Computed values

* Os2PO5 (I41/amd): optB88-vdW density of states N(E) averaged over approximately E_F ± 0.4 eV 0.117 states/eV per atom
* Nb2WReS8 (Pmm2): r2SCAN (remark: doubtful: it includes the strain energy of another functional's geometry) E_form -0.94 eV/atom
* LaNiRhSn2 (P4/nmm), biaxially strained by -4.5% in the (001) plane, cell otherwise fixed: MS1 (remark: doubtful) density of states N(E) averaged over approximately E_F ± 0.2 eV 0.422 states/eV per atom
* C6H8Cl6Cu2N4 (P-1), -2.4% (001) biaxial strain: r²SCAN+D3(BJ) (remark: not the ground state) magnetic moment 0.08 μB/atom
* SrRh2Se6 (P-31m): MACE-MPA-0 (machine-learned potential) lowest q = 0 optical phonon frequency ν_opt (minus sign if imaginary) -36.27 cm-1
* ZrBi2Sb (Cmc2_1): BEEF-vdW density of states N(E) averaged over approximately E_F ± 0.2 eV 0.479 states/eV per atom
* americium(III) oxychloride (AmOCl) (P4/nmm), +1.5% uniaxial deformation along [110]: r2SCAN (remark: doubtful) density of states N(E) averaged over approximately E_F ± 0.2 eV 0.669 states/eV per atom, DOS spin polarization near E_F 100 %
* PdPbI6 (R-3m): PBEsol (remark: doubtful: the average over energy may be far from the value at the Fermi level itself, and can even change the other way) density of states N(E) averaged over approximately E_F ± 0.2 eV 0.431 states/eV per atom
* Hf2TaZrS8 (P3m1): LDA E_form -1.73 eV/atom
* Si3GeC6 (Cm), +1.2% uniaxial strain along [100]: PBEsol threshold energy for strong absorption (10 per micrometer) 3.330 eV, R(589 nm) 26.44 %, n(589 nm) 3.116, Im(ñ) at 589 nm 0.042, n(193 nm) 3.567, Im(ñ) at 193 nm 2.218
* LuAg2 (P6/mmm), on the lattice of LuIn2: r²SCAN+SOC calculated electronic band gap 0.00 eV
* Mg5Zr4 (I4/mmm): MACE-MPA-0 (machine-learned potential) isotropic shear modulus μ (Hill approximation) 27.72 GPa, Hill Young's modulus E_H 70.37 GPa, elastic constant C11 84.77 GPa, elastic constant C12 18.16 GPa, elastic constant C13 46.07 GPa, elastic constant C33 70.81 GPa
* BaCuTeF (P4/nmm): r²SCAN+D3(BJ) V/N 22.5 Å3/atom
* CsInS2 (R-3m), in the CsScS2 lattice: AK13 CBM effective mass 0.55 m_e
* Pb2Sn2SeTe3 (C2/m): B1WC calculated minimum direct band gap 0.688 eV
* TaNi4 (I4/m): SOGGA11 V/N 12.8 Å3/atom
* Ta7Rh6 (R-3m): PBEsol density of states N(E) averaged over approximately E_F ± 0.4 eV 0.839 states/eV per atom
* Ag2Cu2Al (Imm2), -3% uniaxial deformation along [100]: PBEsol V/N 14.2 Å3/atom
* AuLi8 (I4/mmm), in the AuAg8 lattice: r2SCAN density of states N(E) averaged over approximately E_F ± 0.2 eV 0.373 states/eV per atom
* CoAg2Cu2 (I4/mmm): EAM (force field) isotropic shear modulus μ (Hill approximation) 36.48 GPa, Hill Young's modulus E_H 99.32 GPa, elastic constant C11 170.9 GPa, elastic constant C12 73.26 GPa, elastic constant C13 111.5 GPa, elastic constant C33 140.5 GPa
* Au5Zn3 (P4/mmm), external pressure of 10 GPa: PBEsol density of states N(E) averaged over approximately E_F ± 0.2 eV 0.231 states/eV per atom
* In6WO12 (R-3), biaxially strained by +1.5% in the (11-20) plane, cell otherwise fixed: HSE06 calculated electronic band gap 3.37 eV
* tungsten digermanide (WGe2) (I4/mmm): WC E_form -0.02 eV/atom
* Mo2SnB (R3m): PET-OMat-S (machine-learned potential) V/N 15.2 Å3/atom